Calculated properties

Au2Zn3Sn2 (space group P6_3/mmc, hexagonal) | r2SCAN | formation energy from the elements -0.09 eV atom⁻¹